Calculated properties

Within scalar-relativistic r2SCAN, an isolated pair of neutral Rh and Ag atoms (lowest electronic state found, spin-unrestricted) is found to have an expectation value of S² (0.8 Å apart) of 2.01, an expectation value of S² (0.9 Å apart) of 2.01, an expectation value of S² (1 Å apart) of 2.02, an expectation value of S² (1.1 Å apart) of 6.01, an expectation value of S² (1.2 Å apart) of 2.65 and an expectation value of S² (1.3 Å apart) of 2.12.
a pair of neutral Si and Ag atoms in vacuum (lowest electronic state found, unrestricted calculation) was studied in scalar-relativistic r2SCAN, where its expectation value of S² (1.8 Å apart) equals 0.76, its expectation value of S² (2 Å apart) equals 0.76 and its expectation value of S² (2.2 Å apart) equals 0.76.
a pair of neutral P and La atoms in vacuum (lowest electronic state found, unrestricted calculation) was studied in scalar-relativistic r2SCAN, where its expectation value of S² (1.2 Å apart) equals 2.01, its expectation value of S² (1.3 Å apart) equals 2.00, its expectation value of S² (1.4 Å apart) equals 2.00, its expectation value of S² (1.5 Å apart) equals 0.74, its expectation value of S² (1.6 Å apart) equals 0.52 and its expectation value of S² (1.8 Å apart) equals 0.04.
a pair of neutral Ar and Ta atoms in vacuum (lowest electronic state found, unrestricted calculation) was studied in scalar-relativistic r2SCAN, where its expectation value of S² (0.7 Å apart) equals 3.76, its expectation value of S² (0.8 Å apart) equals 3.76, its expectation value of S² (0.9 Å apart) equals 0.76, its expectation value of S² (1 Å apart) equals 0.75, its expectation value of S² (1.1 Å apart) equals 0.75 and its expectation value of S² (1.2 Å apart) equals 0.75.
Within scalar-relativistic r2SCAN, a pair of neutral Na and In atoms in vacuum (lowest electronic state found, unrestricted calculation) is found to have an expectation value of S² (0.2 Å apart) of 0.00, an expectation value of S² (0.25 Å apart) of 0.00, an expectation value of S² (0.3 Å apart) of 0.00, an expectation value of S² (0.35 Å apart) of 0.00, an expectation value of S² (0.4 Å apart) of 2.01 and an expectation value of S² (0.45 Å apart) of 0.00.
Within scalar-relativistic r2SCAN, a pair of neutral Li and Sc atoms in vacuum (lowest electronic state found, unrestricted calculation) is found to have an expectation value of S² (0.7 Å apart) of 2.01, an expectation value of S² (0.8 Å apart) of 2.01, an expectation value of S² (0.9 Å apart) of 2.02, an expectation value of S² (1 Å apart) of 2.03, an expectation value of S² (1.1 Å apart) of 2.04 and an expectation value of S² (1.2 Å apart) of 2.07.
Within scalar-relativistic r2SCAN, a pair of neutral H and La atoms in vacuum (lowest electronic state found, unrestricted calculation) is found to have an expectation value of S² (0.05 Å apart) of 2.59, an expectation value of S² (0.07 Å apart) of 2.56, an expectation value of S² (0.1 Å apart) of 2.45, an expectation value of S² (0.125 Å apart) of 2.44, an expectation value of S² (0.15 Å apart) of 0.00 and an expectation value of S² (0.2 Å apart) of 0.00.
a pair of neutral B and Lu atoms in vacuum (lowest electronic state found, unrestricted calculation) was studied in scalar-relativistic r2SCAN, where its expectation value of S² (0.15 Å apart) equals 6.00, its expectation value of S² (0.2 Å apart) equals 6.00, its expectation value of S² (0.25 Å apart) equals 2.00, its expectation value of S² (0.3 Å apart) equals 2.00, its expectation value of S² (0.35 Å apart) equals 0.00 and its expectation value of S² (0.4 Å apart) equals 0.00.
a pair of neutral Ne and Xe atoms in vacuum (lowest electronic state found, unrestricted calculation) was studied in scalar-relativistic r2SCAN, where its expectation value of S² (0.5 Å apart) equals 2.02, its expectation value of S² (0.6 Å apart) equals 0.00, its expectation value of S² (0.7 Å apart) equals 0.00, its expectation value of S² (0.8 Å apart) equals 0.00, its expectation value of S² (0.9 Å apart) equals 0.00 and its expectation value of S² (1 Å apart) equals 0.00.
a pair of neutral C and Cl atoms in vacuum (lowest electronic state found, unrestricted calculation) was studied in scalar-relativistic r2SCAN, where its expectation value of S² (0.1 Å apart) equals 3.75, its expectation value of S² (0.125 Å apart) equals 3.75, its expectation value of S² (0.15 Å apart) equals 3.75, its expectation value of S² (0.2 Å apart) equals 3.75, its expectation value of S² (0.25 Å apart) equals 0.76 and its expectation value of S² (0.3 Å apart) equals 0.76.
an isolated pair of neutral Kr and Re atoms (lowest electronic state found, spin-unrestricted) was studied in scalar-relativistic r2SCAN, where its expectation value of S² (0.35 Å apart) equals 0.77, its expectation value of S² (0.4 Å apart) equals 0.77, its expectation value of S² (0.45 Å apart) equals 0.77, its expectation value of S² (0.5 Å apart) equals 0.77, its expectation value of S² (0.6 Å apart) equals 0.76 and its expectation value of S² (0.7 Å apart) equals 0.76.
a pair of neutral C and Rb atoms in vacuum (lowest electronic state found, unrestricted calculation) was studied in scalar-relativistic r2SCAN, where its expectation value of S² (0.4 Å apart) equals 0.75, its expectation value of S² (0.45 Å apart) equals 0.75, its expectation value of S² (0.5 Å apart) equals 0.75, its expectation value of S² (0.6 Å apart) equals 0.75, its expectation value of S² (0.7 Å apart) equals 0.76 and its expectation value of S² (0.8 Å apart) equals 0.75.
Within scalar-relativistic r2SCAN, an isolated pair of neutral V and Cu atoms (lowest electronic state found, spin-unrestricted) is found to have an expectation value of S² (0.5 Å apart) of 2.01, an expectation value of S² (0.6 Å apart) of 6.03, an expectation value of S² (0.7 Å apart) of 6.03, an expectation value of S² (0.8 Å apart) of 6.03, an expectation value of S² (0.9 Å apart) of 6.03 and an expectation value of S² (1 Å apart) of 6.02.
a pair of neutral Ne and Rh atoms in vacuum (lowest electronic state found, unrestricted calculation) was studied in scalar-relativistic r2SCAN, where its expectation value of S² (0.2 Å apart) equals 0.88, its expectation value of S² (0.25 Å apart) equals 0.78, its expectation value of S² (0.3 Å apart) equals 0.77, its expectation value of S² (0.35 Å apart) equals 0.76, its expectation value of S² (0.4 Å apart) equals 0.76 and its expectation value of S² (0.45 Å apart) equals 0.75.
Within scalar-relativistic r2SCAN, an isolated pair of neutral C and Al atoms (lowest electronic state found, spin-unrestricted) is found to have an expectation value of S² (0.7 Å apart) of 0.75, an expectation value of S² (0.8 Å apart) of 0.76, an expectation value of S² (0.9 Å apart) of 0.76, an expectation value of S² (1 Å apart) of 0.76, an expectation value of S² (1.1 Å apart) of 0.77 and an expectation value of S² (1.2 Å apart) of 0.77.
a pair of neutral Pd and Xe atoms in vacuum (lowest electronic state found, unrestricted calculation) was studied in scalar-relativistic r2SCAN, where its expectation value of S² (0.8 Å apart) equals 2.01, its expectation value of S² (0.9 Å apart) equals 0.40, its expectation value of S² (1 Å apart) equals 0.00, its expectation value of S² (1.1 Å apart) equals 0.00, its expectation value of S² (1.2 Å apart) equals 0.00 and its expectation value of S² (1.3 Å apart) equals 0.00.
an isolated pair of neutral Be and Tl atoms (lowest electronic state found, spin-unrestricted) was studied in scalar-relativistic r2SCAN, where its expectation value of S² (1 Å apart) equals 3.76, its expectation value of S² (1.1 Å apart) equals 3.76, its expectation value of S² (1.2 Å apart) equals 3.76, its expectation value of S² (1.3 Å apart) equals 3.76, its expectation value of S² (1.4 Å apart) equals 3.76 and its expectation value of S² (1.5 Å apart) equals 3.76.
a pair of neutral Cu and Pb atoms in vacuum (lowest electronic state found, unrestricted calculation) was studied in scalar-relativistic r2SCAN, where its expectation value of S² (0.8 Å apart) equals 0.76, its expectation value of S² (0.9 Å apart) equals 0.76, its expectation value of S² (1 Å apart) equals 0.76, its expectation value of S² (1.1 Å apart) equals 3.76, its expectation value of S² (1.2 Å apart) equals 3.76 and its expectation value of S² (1.3 Å apart) equals 3.76.
a pair of neutral Si and Cu atoms in vacuum (lowest electronic state found, unrestricted calculation) was studied in scalar-relativistic r2SCAN, where its expectation value of S² (1.8 Å apart) equals 0.76 and its expectation value of S² (2 Å apart) equals 0.76.
a pair of neutral B and Tc atoms in vacuum (lowest electronic state found, unrestricted calculation) was studied in scalar-relativistic r2SCAN, where its expectation value of S² (1.5 Å apart) equals 2.35.
Within scalar-relativistic r2SCAN, a pair of neutral Li and As atoms in vacuum (lowest electronic state found, unrestricted calculation) is found to have an expectation value of S² (0.1 Å apart) of 0.00, an expectation value of S² (0.125 Å apart) of 0.00, an expectation value of S² (0.15 Å apart) of 0.00, an expectation value of S² (0.2 Å apart) of 0.00, an expectation value of S² (0.25 Å apart) of 0.00 and an expectation value of S² (0.3 Å apart) of 0.00.
Within scalar-relativistic r2SCAN, a pair of neutral Hf and Pt atoms in vacuum (lowest electronic state found, unrestricted calculation) is found to have an expectation value of S² (1.6 Å apart) of 0.53, an expectation value of S² (1.8 Å apart) of 0.53 and an expectation value of S² (2 Å apart) of 0.58.
a pair of neutral Cl and Sn atoms in vacuum (lowest electronic state found, unrestricted calculation) was studied in scalar-relativistic r2SCAN, where its expectation value of S² (2 Å apart) equals 0.76 and its expectation value of S² (2.2 Å apart) equals 0.76.
a pair of neutral Mn and Cd atoms in vacuum (lowest electronic state found, unrestricted calculation) was studied in scalar-relativistic r2SCAN, where its expectation value of S² (0.3 Å apart) equals 1.24, its expectation value of S² (0.35 Å apart) equals 0.76, its expectation value of S² (0.4 Å apart) equals 0.76, its expectation value of S² (0.45 Å apart) equals 0.77, its expectation value of S² (0.5 Å apart) equals 3.76 and its expectation value of S² (0.6 Å apart) equals 3.76.
a pair of neutral He and Sb atoms in vacuum (lowest electronic state found, unrestricted calculation) was studied in scalar-relativistic r2SCAN, where its expectation value of S² (0.1 Å apart) equals 0.76, its expectation value of S² (0.125 Å apart) equals 0.76, its expectation value of S² (0.15 Å apart) equals 0.76, its expectation value of S² (0.2 Å apart) equals 0.76, its expectation value of S² (0.25 Å apart) equals 0.76 and its expectation value of S² (0.3 Å apart) equals 0.76.
Within scalar-relativistic r2SCAN, a pair of neutral C and Zn atoms in vacuum (lowest electronic state found, unrestricted calculation) is found to have an expectation value of S² (0.125 Å apart) of 0.00, an expectation value of S² (0.15 Å apart) of 0.00, an expectation value of S² (0.2 Å apart) of 0.00, an expectation value of S² (0.25 Å apart) of 0.00, an expectation value of S² (0.3 Å apart) of 0.00 and an expectation value of S² (0.35 Å apart) of 0.00.
an isolated pair of neutral Nb and Sb atoms (lowest electronic state found, spin-unrestricted) was studied in scalar-relativistic r2SCAN, where its expectation value of S² (0.35 Å apart) equals 2.03, its expectation value of S² (0.4 Å apart) equals 2.01, its expectation value of S² (0.45 Å apart) equals 2.01, its expectation value of S² (0.5 Å apart) equals 12.04, its expectation value of S² (0.6 Å apart) equals 0.00 and its expectation value of S² (0.7 Å apart) equals 0.00.
Within scalar-relativistic r2SCAN, a pair of neutral Ag and Hg atoms in vacuum (lowest electronic state found, unrestricted calculation) is found to have an expectation value of S² (1.5 Å apart) of 0.76, an expectation value of S² (1.6 Å apart) of 0.76, an expectation value of S² (1.8 Å apart) of 0.76, an expectation value of S² (2 Å apart) of 0.76, an expectation value of S² (2.2 Å apart) of 0.76 and an expectation value of S² (2.4 Å apart) of 0.76.
Within scalar-relativistic r2SCAN, a pair of neutral S and Ca atoms in vacuum (lowest electronic state found, unrestricted calculation) is found to have an expectation value of S² (0.15 Å apart) of 2.03, an expectation value of S² (0.2 Å apart) of 2.05, an expectation value of S² (0.25 Å apart) of 2.02, an expectation value of S² (0.3 Å apart) of 2.00, an expectation value of S² (0.35 Å apart) of 2.00 and an expectation value of S² (0.4 Å apart) of 2.00.
Within scalar-relativistic r2SCAN, a pair of neutral Ne and Pb atoms in vacuum (lowest electronic state found, unrestricted calculation) is found to have an expectation value of S² (0.6 Å apart) of 0.00, an expectation value of S² (0.7 Å apart) of 0.00, an expectation value of S² (0.8 Å apart) of 0.00, an expectation value of S² (0.9 Å apart) of 2.01, an expectation value of S² (1 Å apart) of 2.01 and an expectation value of S² (1.1 Å apart) of 2.01.
Within scalar-relativistic r2SCAN, a pair of neutral Ar and Rb atoms in vacuum (lowest electronic state found, unrestricted calculation) is found to have an expectation value of S² (1.1 Å apart) of 3.75, an expectation value of S² (1.2 Å apart) of 0.76, an expectation value of S² (1.3 Å apart) of 0.97, an expectation value of S² (1.4 Å apart) of 0.75, an expectation value of S² (1.5 Å apart) of 0.75 and an expectation value of S² (1.6 Å apart) of 0.75.
Within scalar-relativistic r2SCAN, a pair of neutral H and Y atoms in vacuum (lowest electronic state found, unrestricted calculation) is found to have an expectation value of S² (1.2 Å apart) of 0.00, an expectation value of S² (1.3 Å apart) of 0.00, an expectation value of S² (1.4 Å apart) of 0.00 and an expectation value of S² (1.5 Å apart) of 0.00.